Computed values

optB86b-vdW gives a (001) film of CoAl6 (about 13 Å thick) a work function Φ of 4.2 eV.
PET-OMAD-S (machine-learned potential) gives the (100) surface of NaZnSb [P4/nmm] (8.9 Å film) a surface energy γ of 0.4 J m-2.
rVV10 gives LaIrSi₃ (100) [I4mm] (8.5-Å-thick slab) a density of states within about 0.2 eV of the Fermi energy of 0.479 states/eV per atom.
Experimentally, Fe (Im-3m) has a mean surface energy of 2.17 J/m². MEAM (force field) gives hcp iron (101̄1) (7.5-Å-thick slab) a surface energy γ of 2.3 J m-2.